AlCl₃* → AlCl₂* + Cl* on Al/Sc-terminated Al₃Sc(111) with 2.5 Me-amd per nm², 2.03 nm² cell, Me-amd: N,N'-dimethylacetamidinate by harmonic transition-state theory on optB88-vdW//rev-vdW-DF2 (remark: the same calculation in rev-vdW-DF2 missed its lab check on clean surfaces' barriers; the layer rearranges into a higher form than its reference, and a lower one may exist; the saddle has no imaginary mode on a rigid slab; may be too fast, as any rise to the separated fragments isn't counted) -> log10(kf/s⁻¹) at 200 °C 8.1, log10(kf/s⁻¹) at 300 °C 8.9, log10(kf/s⁻¹) at 400 °C 9.5
amorphous In-Ga-O with In:Ga = 1:1, In atom (with a share of the trapped electrons; neighbours O at 2.10, 2.13, 2.15 and 2.18 Å; nearest metal In at 2.93 Å; 1.54 Å from the defect) at an O vacancy with one H 3.7 Å away (charge -1; as H on metal; the missing O was bonded to 1 In and 2 Ga; the metals nearest to the vacant site are In at 1.5 Å, In at 2.0 Å, In at 2.4 Å, In at 3.3 Å and Ga at 3.3 Å) by HSE06 ΔSCF on r2SCAN geometries (remark: not checked against measurements; a learned potential made the glass; it may ionize in a larger cell; metals trap two of the electrons, and in HSE06 such forms are almost never as stable as charge +1; without the cell's charged background, about 0.2 eV higher per unit of positive charge) -> In 3d core-level binding energy shift relative to the In average in the defect-free film -0.46 eV
unmodified iridium (111), ordered monolayer of the phosphonic acid C10H6F17O3P (R-PO(OH)2 → RPO3H* + ½ H2, R = 1H,1H,2H,2H-perfluorodecyl), 2.62 molecules per nm², 1 per cell by r2SCAN+rVV10 on rev-vdW-DF2 geometries (remark: not checked against measurements) -> work function Φ of the uncoated substrate 5.65 eV
polar orthorhombic ZrO₂ (space group Pca2_1) with 3.12% of the cations replaced by Ca and 6.25% by Nb, stress-free, one quasi-random Zr29Nb2CaO64 cell, uniform polarization reversal with the polar and spacer layers swapping roles by r2SCAN+rVV10 -> mean anion shift relative to the cation sublattice 0.575 Å, Z* of an anion averaged over its travel -1.98 e
perovskite BaTiO3 with 1 La for Ba and 1 Al for Ti in 8 formula units, one quasi-random cell, stress-free, space group R3m, pseudocubic axes a ≤ b ≤ c, single domain at 0 K and fixed strain by r2SCAN+rVV10 with PBEsol's Born charges and ε∞ (remark: this method missed its lab check; the cell is polar, so this may be a frozen ferroelectric's response) -> average static dielectric constant 92.2, total (electronic + ionic) dielectric constant along a 92.2, b-axis static dielectric constant 92.2, static k value in the c direction 92.2
monoclinic HfO2 [P21/c], Nb on Hf's site next to Sn on Hf's site, charge 0, spin 1/2, about C1 symmetry, nucleus: Hf with 7 O at 2.03 to 2.25 Å, 3.28 Å from the atom with the most spin by PBEsol on HSE06 geometries -> spin-up minus spin-down electron count in the atom's Voronoi cell 0.000 electrons
AlN, Ti substitutional on Al adjacent to a Ge substitutional on Al, charge +1, spin 1/2, about Cs symmetry, nucleus: Ge with 4 N at 1.86 to 1.89 Å, part of the defect, 3.24 Å from the atom with the most spin by PBEsol on HSE06 geometries -> ⁷³Ge quadrupolar coupling constant 9.58 MHz, spin-up minus spin-down electron count in the atom's Voronoi cell 0.020 electrons
unmodified ruthenium (101̄0), ordered monolayer of the phosphonic acid C4H11O3P (R-PO(OH)2 → RPO3H* + ½ H2, R = butyl), 4.36 molecules per nm², 1 per cell by rev-vdW-DF2 (remark: this kind of calculation missed its lab check; such tilts were far too large) -> θ_tilt of the chains (vs surface normal) 37 °